orthorhombic bismuth tantalate by Boltzmann equation in r²SCAN+rVV10 -> fraction of the phonon thermal conductivity carried by interband tunneling at 300 K (r2SCAN BTE) 18.70 %, ratio of largest to smallest principal lattice thermal conductivity at 300 K from the phonon Boltzmann equation at the r²SCAN level 1.51, κ_lat along the lowest-conductivity axis (T = 300 K, BTE, r²SCAN) 2.67 W/mK, mean fractional phonon linewidth at T = 300 K from r²SCAN Boltzmann transport calculations 2.93 %, isotropic average of the lattice thermal conductivity tensor at 300 K (Boltzmann transport, r2SCAN meta-GGA) 3.16 W/mK
MgCd2ZnO4 in Imma by Boltzmann equation in r²SCAN -> fraction of the phonon thermal conductivity carried by interband tunneling at 300 K (r2SCAN BTE) 13.38 %, ratio of largest to smallest principal lattice thermal conductivity at 300 K from the phonon Boltzmann equation at the r²SCAN level 1.11, κ_lat along the lowest-conductivity axis (T = 300 K, BTE, r²SCAN) 4.76 W/mK, mean fractional phonon linewidth at T = 300 K from r²SCAN Boltzmann transport calculations 4.94 %, isotropic average of the lattice thermal conductivity tensor at 300 K (Boltzmann transport, r2SCAN meta-GGA) 5.01 W/mK